Calculated properties

- the gas-phase dissociative ionization e⁻ + AlMe2(OAc) → AlMe2⁺ + OAc + 2 e⁻: PBE0-D3(BJ)//ωB97X-D3(BJ) (remark: not checked against measurements) 0 K thermochemical threshold energy 11.92 eV
- amorphous mixed oxide of indium, gallium and zinc in the atomic proportions 5:1:6, Ga atom (neighbours O at 1.81, 1.84 and 1.85 Å; nearest metal In at 2.83 Å; 1.6 Å from the defect) at an O vacancy (charge +1; the missing O was bonded to 2 In and 1 Ga; nearest metals Ga at 1.6 Å, In at 2.0 Å, Zn at 3.2 Å, Zn at 3.3 Å and In at 3.3 Å): HSE06 on r2SCAN geometries (remark: a learned potential made the glass; this form is never the stable one in HSE06) l = 0 component of the spin population in the atom's PAW augmentation sphere 0.038 electrons, p contribution to the atom's net spin in its projector augmented-wave (PAW) sphere 0.083 electrons, local d spin magnetization in the PAW sphere 0.018 electrons
- Ru_5 cluster on TiN(111) with NH at 100% of the next-layer N sites, best structure from the search, no reaction with the substrate: r2SCAN+rVV10 (remark: this method missed its lab check; a much lower form may have been missed; rests on an intact structure that is metastable against reacting with the surface; an idealized termination) −E_form per atom of the adsorbed cluster, relative to isolated adatoms (positive = stable) 0.78 eV, single-atom removal energy, referenced to an isolated adatom on the surface 1.43 eV, formation energy per atom relative to the bulk metal 2.96 eV, per-atom atomization energy of the supported cluster, to free atoms and the bare surface 3.71 eV, splitting energy into 3-atom + 2-atom adsorbed clusters 3.41 eV
- low-density a-InGaZnO₄ (ρ = 4.75 g/cm³), Zn atom (bonded to 4 O; 3.72 Å from the defect) at an O vacancy holding two H (charge 0; as two H on metals; the missing O was bonded to 2 In and 1 Zn; nearest metals In at 2.1 Å, In at 2.5 Å, Zn at 2.5 Å, Zn at 2.6 Å and Zn at 3.7 Å): DFT (r2SCAN) (remark: such values missed their lab check; a learned potential made the glass) electric quadrupole interaction constant C_Q(⁶⁷Zn) -16.4 MHz, EFG asymmetry parameter η 0.21
- O diffusion along the Σ5 (210)[001] symmetric tilt grain boundary in fcc Rh: DFT (PBEsol) (remark: the same calculation in r2SCAN missed its lab check) energy barrier for interstitial oxygen migration parallel to [001] 0.89 eV, energy barrier for interstitial oxygen migration parallel to [12̄0] 1.14 eV
- reaction Ni(tmeda)Cl2(g) + 5/2 SiH4(g) → NiSi2(s) + tmeda(g) + 1/2 SiCl4(g) + 5 H2(g), tmeda: tetramethylethylenediamine: RPBE//rev-vdW-DF2 (remark: this method missed its lab check, putting depositions too far uphill) ΔEel for the reaction -2.01 eV, Gibbs free energy change at 200 °C for gaseous reactants and products each at 1 bar -3.90 eV, Gibbs free energy change at 300 °C for gaseous reactants and products each at 1 bar -4.25 eV, Gibbs free energy change at 400 °C for gaseous reactants and products each at 1 bar -4.60 eV
- amorphous Al₂O₃ surface bearing 7.2 OH groups per nm², MoO2Cl2 adsorbed on a full inhibitor layer of butylphosphonic acid (bound by BuPO3H2 + OH* → PC4H10O3* + H2O; 5.4 per nm²), less one molecule per cell,, supercell area 1.11 nm², p_gas = 10 Pa: transition-state theory on rev-vdW-DF2//r2SCAN+rVV10 (remark: not checked against measurements; one patch of a glass that a learned potential made; the reference layer relaxed to a lower form; the slab has a lower form; with estimated vibrations) common logarithm of the fraction of sites occupied by the intact molecule at equilibrium at 400 °C, disregarding reactions -8.2
- the aqueous cleavage of the Si-H bond of Si(SiH3)(CH3)(OH)-H (a cluster model of silicon with carbon) by HF, 3 further explicit waters, etchant at 1 mol/L, associative path: ωB97M-V/SMD//B3LYP-D4 (remark: this method missed its lab check) gas-phase electronic component of the free-energy barrier at 25 °C 36.6 kJ mol⁻¹, implicit-solvent correction to the activation free energy at 25 °C -10.5 kJ mol⁻¹, ΔZPVE term in ΔG‡ (25 °C) -2.8 kJ mol⁻¹, thermal enthalpy term ΔH‡_therm of the Gibbs energy of activation at 25 °C 0.5 kJ mol⁻¹, activation entropy term −TΔS‡ at 25 °C 47.2 kJ mol⁻¹
- one W atom in Ru(101̄0) (substitutional site, top surface layer): rev-vdW-DF2 vertical position of W above the clean surface's outermost atoms 0.02 Å, shift of W from its lattice site 0.02 Å, nearest W–Ru separation 2.61 Å, QTAIM charge of W 0.63 e, maximum atomic displacement d_max in the host 0.05 Å
- gaseous Al(CH3)I2, 10 Pa in 100 Pa N₂: unimolecular rate theory on ωB97M(2)//PBE0-D3(BJ) (remark: the same calculation in ωB97M-V missed its lab check on main-group rates) log10 of the upper limit to the total single-step unimolecular decomposition rate in s⁻¹ at 100 °C -29.2, log10 of the upper limit to the total single-step unimolecular decomposition rate in s⁻¹ at 200 °C -19.4, log10 of the upper limit to the total single-step unimolecular decomposition rate in s⁻¹ at 300 °C -13.1, log10 of the upper limit to the total single-step unimolecular decomposition rate in s⁻¹ at 400 °C -8.9, T at which k_uni,max = 0.01 s⁻¹ (upper bound, all one-step unimolecular decomposition channels) 690 °C
- the gas-phase dissociation HfH2Cl2⁺ (rearranged) → HfH2Cl + Cl⁺: ωB97M-V//ωB97X-D3(BJ) (remark: not checked against measurements) 0 K dissociation energy 9.31 eV
- reaction of [Ga(H₂O)₆]³⁺ with C₂H₃O₂⁻ in water to give [Ga(C₂H₃O₂)(H₂O)₅]²⁺ and H₂O, ligand, in any protonation state: acetate: ωB97M-V/C-PCM//B3LYP-D4 with no outer waters (remark: the same calculation in ωB97M-V/SMD missed its lab check) log stability constant (log₁₀ K) at 25 °C 23.8